Compound; Space group; System; Theory; Remark; Result
IrNi₂ intermetallic; I4/mmm; (001) surface, 15.4 Å thick; r²SCAN+rVV10; -; density of electronic states g(E) within roughly 0.2 eV on either side of the Fermi level 1.628 states/eV per atom
In₂AsBi; I4̄2d; (110) surface, 4.6 Å thick; HSE06; doubtful: it includes the strain energy of another functional's geometry; surface energy 0.30 J/m2
AgAuPdSn intermetallic; F4̄3m; (110) surface, 4.6 Å thick; HISS; -; calculated Eg 0.00 eV
PtCu intermetallic; Pm3̄m; -; LDA; doubtful: the average over energy may be far from the value at the Fermi level itself, and can even change the other way; density of electronic states g(E) within roughly 0.4 eV on either side of the Fermi level 1.179 states/eV per atom
cerium sulfide (Ce₂S₃); Pnma; (010) surface, 7.9 Å thick; PBEsol; -; magnetic moment per atom 0.40 Bohr magnetons per atom
PbSi₂Ge₂O₉; Ama2; -; r²SCAN0; doubtful: it includes the strain energy of another functional's geometry; enthalpy of mixing ΔH_mix from the P6̄c2 end members PbSi₄O₉ and PbGe₄O₉ 26.45 meV/atom
rubidium lithium indium fluoride (Rb₂LiInF₆); Fm3̄m; -; MS-PBEl; -; "calculated width of the largest electronic gap close to EF 6.296 eV; calculated electronic gap between occupied and empty levels 6.296 eV"
Sn3Si3CGe5; Cm; P substituting for Ge (site 1 of 5), 1 in 15; r2SCAN; -; energy of substitution -0.02 eV